Simulation summary

At the GFN1-xTB (tight binding) level, ordered Ge0.75Si0.25 in P-4m2, No. 115 (uniaxial strain ∥ [001]: +4.5%) shows an energy relative to the unstrained cell of 11.04 meV/atom and a uniaxial stress, positive in tension of 3.445 GPa.
At the PET-MAD-S 1.6 (machine-learned potential) level, B1 calcium oxide (under biaxial strain of +3.6% in the (001) plane, other dimensions fixed) shows an energy relative to the unstrained cell of 26.24 meV/atom and a mean in-plane stress, positive in tension of 7.622 GPa.
According to MACE-MPA-0 (machine-learned potential), cesium auride in Pm-3m, No. 221 (uniaxial strain ∥ [001]: -1.2%) has an energy relative to the unstrained cell of 0.301 meV/atom and a uniaxial stress, positive in tension of -0.192 GPa.
According to PBE+D3, rock-salt calcium sulfide (under biaxial strain of +0.8% in the (111) plane) has an energy relative to the unstrained cell of 0.950 meV/atom and a mean in-plane stress, positive in tension of 0.885 GPa.
At the PBEsol level, GaAl2NP2 in P3m1 (-2.25% biaxial strain in the (0001) plane) shows an energy relative to the unstrained cell of 11.69 meV/atom and a mean in-plane stress, positive in tension of -5.071 GPa.
At the PBEsol level, calcium carbide in I4/mmm, No. 139 (under biaxial strain of +2.4% in the (100) plane) shows an energy relative to the unstrained cell of 8.803 meV/atom and a mean in-plane stress, positive in tension of 3.881 GPa.
At the PBE+rVV10L level, brucite (MgH2O2) (uniaxial strain ∥ [11-20]: +1%) shows an energy relative to the unstrained cell of 0.256 meV/atom and a uniaxial stress, positive in tension of 1.442 GPa.
According to PBEsol, wurtzite zinc sulfide in P6_3mc, No. 186 (under biaxial strain of +1.6% in the (0001) plane, other dimensions fixed) has an energy relative to the unstrained cell of 4.739 meV/atom and a mean in-plane stress, positive in tension of 2.797 GPa.
At the PBEsol level, cubic strontium fluoride in Fm-3m, No. 225 (under biaxial strain of -1.2% in the (001) plane) shows an energy relative to the unstrained cell of 2.408 meV/atom and a mean in-plane stress, positive in tension of -1.694 GPa.
At the PET-MAD-S 1.6 (machine-learned potential) level, K2PtBr4 in P4/mmm (+2% biaxial strain in the (001) plane) shows an energy relative to the unstrained cell of 2.250 meV/atom and a mean in-plane stress, positive in tension of 0.492 GPa.
At the GFN1-xTB (tight binding) level, Si2GeSn in Pmm2 (+2.25% biaxial strain in the (001) plane) shows an energy relative to the unstrained cell of 6.519 meV/atom and a mean in-plane stress, positive in tension of 1.894 GPa.
At the r²SCAN level, InTe in Fm-3m (-3% biaxial strain in the (111) plane, other dimensions held) (remark: doubtful) shows an energy relative to the unstrained cell of 18.60 meV/atom.
According to MACE-MPA-0 (machine-learned potential), rutile-type iridium oxide (under biaxial strain of -1.2% in the (001) plane) has an energy relative to the unstrained cell of 4.009 meV/atom and a mean in-plane stress, positive in tension of -4.939 GPa.
At the SevenNet-l3i5 (machine-learned potential) level, rutile ruthenium dioxide (uniaxial strain ∥ [001]: -1%) shows an energy relative to the unstrained cell of 0.783 meV/atom and a uniaxial stress, positive in tension of -2.275 GPa.
At the GFN1-xTB (tight binding) level, wurtzite Si0.5Ge0.5 in P6_3mc, No. 186 (under biaxial strain of +3.6% in the (0001) plane) shows an energy relative to the unstrained cell of 27.75 meV/atom and a mean in-plane stress, positive in tension of 4.910 GPa.
According to PET-OMat-S+D3(BJ) (machine-learned potential), CuAu-ordered In0.5Ga0.5P in P-4m2, No. 115 (under biaxial strain of +3% in the (001) plane, other dimensions fixed) has an energy relative to the unstrained cell of 19.18 meV/atom and a mean in-plane stress, positive in tension of 4.196 GPa.
At the rigid-ion Morse (force field) level, tetragonal rutile tin dioxide (under biaxial strain of +4.5% in the (001) plane, other dimensions fixed) shows an energy relative to the unstrained cell of 64.36 meV/atom and a mean in-plane stress, positive in tension of 16.88 GPa.
At the PW91 level, hexagonal diamond Si in P63/mmc (+1% biaxial strain in the (0001) plane) shows an energy relative to the unstrained cell of 2.799 meV/atom and a mean in-plane stress, positive in tension of 2.117 GPa.
According to GFN1-xTB (tight binding), boron nitride in Fmm2, No. 42 (under biaxial strain of +1% in the (010) plane, other dimensions fixed) has an energy relative to the unstrained cell of 6.033 meV/atom and a mean in-plane stress, positive in tension of 10.15 GPa.
According to PET-MAD-S 1.6 (machine-learned potential), Ba in Im-3m (-2.4% uniaxial strain along [111]) has an energy relative to the unstrained cell of 2.187 meV/atom and a uniaxial stress, positive in tension of -0.478 GPa.
According to CHGNet 0.3.0 (machine-learned potential), epsilon-Ti2N in P42/mnm (+2.4% uniaxial strain along [110]) has an energy relative to the unstrained cell of 4.313 meV/atom and a uniaxial stress, positive in tension of 4.492 GPa.
According to MACE-MPA-0 (machine-learned potential), rock-salt BaTe in Fm-3m (+1.5% uniaxial strain along [110], other dimensions held) has an energy relative to the unstrained cell of 1.664 meV/atom and a uniaxial stress, positive in tension of 0.792 GPa.
At the PET-OMAD-S (machine-learned potential) level, antiperovskite Ca3NSb (uniaxial strain ∥ [001]: -1.6%) shows an energy relative to the unstrained cell of 2.295 meV/atom and a uniaxial stress, positive in tension of -2.106 GPa.
According to SevenNet-l3i5 (machine-learned potential), zinc-blende aluminum arsenide in F-43m, No. 216 (+3% axial strain along [110] at fixed cross-section) has an energy relative to the unstrained cell of 7.179 meV/atom and a uniaxial stress, positive in tension of 3.202 GPa.